{"compound": "Au3/Ir(111)", "system": "lowest-energy geometry found, no chemical reaction with the support", "method": "PBEsol", "remark": "the same calculation in r2SCAN+rVV10 missed its lab check", "binding energy per atom against isolated adatoms (positive if bound) [eV]": 0.15, "energy to detach one atom as an isolated adatom [eV]": 0.26, "energy per atom relative to the bulk metal [eV]": 0.22, "binding energy per atom against free atoms (positive if bound) [eV]": 3.51}
{"compound": "ferroelectric Pca2_1 Hf₀.₅Zr₀.₅O₂(001) film sandwiched between B-terminated ZrB₂(0001) electrodes under short-circuit conditions", "system": "thickness = 8 cation planes, ordered alloy configuration, misfit strain applied to the AlB₂-type ZrB₂ electrodes, abrupt interfaces and a single domain assumed, polarization w.r.t. nonpolar cubic fluorite", "method": "RPBE on r²SCAN+rVV10 geometries", "remark": "not checked against measurements", "out-of-plane electric field in the film (negative if it opposes the polarization) [MV/cm]": 2.1}
{"compound": "Ga-Zn-O in the amorphous phase (Ga:Zn at. ratio 5:1)", "system": "Ga atom (neighbours O at 1.87, 1.87, 1.94 and 1.95 Å; H at 1.68 Å; nearest metal Ga at 2.83 Å; 1.68 Å from the defect) at an O vacancy holding two H (charge 0; as two H on metals; the missing O was bonded to 2 Ga and 2 Zn; nearest metals Zn at 1.8 Å, Ga at 2.0 Å, Ga at 2.1 Å, Zn at 2.3 Å and Ga at 3.3 Å)", "method": "r2SCAN", "remark": "such values missed their lab check; a learned potential made the glass", "quadrupole coupling C_Q of ⁷¹Ga [MHz]": 14.3, "field-gradient asymmetry η": 0.45}
{"compound": "2-atom Cu cluster on TiN(111), with a full layer of O in the places of the next N, and H on one O in three", "system": "before reaction with the surface", "method": "PBEsol", "remark": "the same calculation in r2SCAN+rVV10 missed its lab check; an idealized termination", "energy of the heaped or upright form less the flat-lying form [eV]": -0.17}